According to r2SCAN, tetragonal CeHf7O16 (P-42m, tetragonal) has a D_calc of 7.87 g/cm3, a decomposition energy ΔEd (compound minus competing phases) of 71 meV atom⁻¹ and a cohesive energy per atom of 7.64 eV atom⁻¹.
At the r2SCAN+rVV10 level, a (120) slab of monoclinic Tl2SrSb4Si4O20 (Pc, monoclinic) (remark: may be polar) shows a surface energy of 1.32 J m-2.
At the r2SCAN+rVV10 level, RbSr10PbSb9 (Iba2) shows a D_calc of 5.19 g/cm3, a decomposition energy ΔEd (compound minus competing phases) of 5 meV atom⁻¹ and a cohesive energy per atom of 3.44 eV atom⁻¹.
According to r2SCAN, for the best-conducting or the mean polarisation, LiTi6N7 (R-3) (remark: above a zero of ε1 at 2.23 eV that is too damped to count) has a lowest plasmon energy for the most conductive or the average polarisation of 12.38 eV.
At the r2SCAN+rVV10 level, triclinic Cs4Te2Se3S (P1, triclinic) shows a shear modulus of 10 GPa and a Young's modulus E of 24 GPa.
According to derived from AMSET without the carriers' screening of phonons (r2SCAN's bands fitted to HSE06's, with spin-orbit coupling), and from the phonons' Boltzmann equation (r2SCAN), orthorhombic CdZnSb2 (Pca2_1, orthorhombic) has a peak p-type ZT at 600 K with the lattice thermal conductivity scaled from 300 K of 1.31.
According to r2SCAN, orthorhombic Mn3Ge (Cmcm, orthorhombic) (remark: the magnetic order is undecided) has a net magnetization of 0.00 μ_B/atom. When Mn3Ge (D0_22, I4/mmm) is measured, the saturation moment per atom is 0.23 μB (298 K, composition Mn3.4Ge).
At the r2SCAN level, monoclinic CaTm3HO2F6 (P2_1/m, monoclinic) (remark: 4f moments left out) shows a net magnetization of 0.00 μ_B/atom.
At the phonons at Γ and the response to a field (r2SCAN+rVV10) level, monoclinic Na2InAlGe4 (Cc, monoclinic) (temperature: 900, bands: hse06, carriers: electrons, doping: 19) shows an AMSET input static dielectric constant ε0 of 23.9 and an effective energy of the polar optical phonons of 11 meV.
According to r2SCAN+rVV10, triclinic (B3P4H16)(BF4) (P1, triclinic) has a net magnetization of 0.00 μ_B/atom.
At the PBEsol level, tetragonal Ag2ZnSiTe4 (I-4, tetragonal) (temperature: 300) shows a c-axis lattice thermal conductivity at room temperature (BTE, PBEsol) of 1.62 W/mK.
According to r2SCAN's bands fitted to HSE06's (with spin-orbit coupling), CsRbCd2Br6 (R32) (temperature: 600, bands: hse06, doping: 21) has a bandgap of the input band structure (HSE06 with spin-orbit coupling, negative if the bands overlap) of 2.17 eV.
According to r2SCAN, orthorhombic YPtH (Cmcm, orthorhombic) has a net magnetization of 0.00 μ_B/atom.
According to r2SCAN+rVV10, trigonal Mg11SnAs8 (P-3m1, trigonal) has a D_calc of 3.78 g/cm3, a decomposition energy ΔEd (compound minus competing phases) of 48 meV atom⁻¹ and a cohesive energy per atom of 3.07 eV atom⁻¹.
According to r2SCAN+rVV10, BeB10C4 (C2) has a D_calc of 2.60 g/cm3, a decomposition energy ΔEd (compound minus competing phases) of 137 meV atom⁻¹ and a cohesive energy per atom of 6.53 eV atom⁻¹.
According to r2SCAN, Ca9N (P-3m1) (no spin) has a volume per atom of 36.4 Å3/atom.